Computed values

| Compound | Space group | Case | Functional | Remark | Surface energy [J/m2] |
|---|---|---|---|---|---|
| Zr2Sn | I4/mcm | (101) surface, 8.7 Å film | DFT-HSE06 | doubtful: it includes the strain energy of another functional's geometry | 1.62 |
| Y₃ScIr₄ | P4/mmm | (1 1 0) slab, d_slab = 6.9 Å | DFT-r2SCAN | - | 1.65 |
| InSb₂Se | P-1 | (0 1 0) slab, d_slab = 7.0 Å | DFT-PBEsol | - | 0.07 |
| NbCo6Al5 | Cmmm | (010) surface, 6.1 Å film | DFT-r2SCAN | doubtful: it includes the strain energy of another functional's geometry | 2.15 |
| Cr2B | Fddd | (010) surface, 7.3 Å film | PET-OMat-S (machine-learned potential) | - | 3.52 |
| Zr₂MoAu | P4/mmm | (1 1 0) slab, d_slab = 4.8 Å | HSE03+SOC | doubtful: it includes the strain energy of another functional's geometry | 1.77 |
| La₃N₂S | P-3m1 | (11-20) slab, d_slab = 3.8 Å | DFT-HSE06 | doubtful: it includes the strain energy of another functional's geometry | 0.74 |
| Ca₃Y | P4/nmm | (1 0 1) slab, d_slab = 11.1 Å | DFT-PBEsol | - | 0.66 |
| RbVCl₆ | C2/m | (0 1 0) slab, d_slab = 10.3 Å | PET-OMat-S (machine-learned potential) | - | 0.02 |
| Be₂HgZnS₄ | Cm | (0 1 0) slab, d_slab = 3.7 Å | DFT-PBEsol | - | 0.28 |
| Hg₃STe₂ | Cmc2₁ | (0 1 0) slab, d_slab = 11.5 Å | DFT-PBEsol | - | 0.16 |
| Ta₃MnRu₂ | P4/mmm | (1 1 0) slab, d_slab = 6.4 Å | DFT-PBEsol | - | 2.76 |
| MgMnF₄ | C2/c | (0 0 1) slab, d_slab = 5.5 Å | vdW-DF2 | doubtful: it includes the strain energy of another functional's geometry | 0.68 |
| Nb3IrPt2 | P4/mmm | (110) surface, 7.9 Å film | DFT-r2SCAN | - | 2.69 |
| Ba₂SnBi₂ | Cmc2₁ | (1 0 0) slab, d_slab = 9.4 Å | DFT-HSE06 | - | 0.45 |
| Ti₂MoCu | P4/mmm | (1 1 0) slab, d_slab = 6.7 Å | DFT (LDA) | doubtful: it includes the strain energy of another functional's geometry | 2.50 |